crystal	system	method	remark	result
V atom inserted into amorphous Pd<sub>80</sub>Si<sub>20</sub>	largest-void insertion with ionic relaxation, mean of the per-site values	r2SCAN	a learned potential made the glass	Bader charge of V (at rest) 1.25 e; Bader volume of V (at rest) 9.7 Å³; magnetic moment of V (at rest) 1.60 μB; distance from V to its nearest atom (at rest) 2.44 Å
an extra V atom in amorphous TaC	relaxed from the largest voids, mean over sites	r2SCAN	a learned potential made the glass	Bader charge of V (at the easiest hop's saddle) 1.10 e; Bader volume of V (at the easiest hop's saddle) 10.5 Å³; magnetic moment of V (at the easiest hop's saddle) 0.5 μB; distance from V to its nearest atom (at the easiest hop's saddle) 1.99 Å
α-cristobalite SiO2(101) with 4.9 single silanols per nm²	V atom (in C9H22O4V; bonded to 4 O, and to O of the surface) of the adsorbed product of the step O-H* + VO(OiPr)3 → O-V(OH)(OiPr)3*, coverage 0.61 per nm²	r2SCAN on r2SCAN+rVV10 geometries	the product may have lower forms	Bader charge of V (ground state) 2.28 e; Bader charge of V (with the core hole, counting its charge) 1.95 e; adsorbate's gain of Bader electrons with the core hole (which overstates the charge transfer) 0.31
substitutional V on the W site in amorphous Ni<sub>55</sub>W<sub>45</sub>	average over sites	r2SCAN	a learned potential made the glass	Bader charge of V 0.94 e; Bader volume of V 10.3 Å³; magnetic moment of V 0 μB; distance from V to its nearest atom 2.46 Å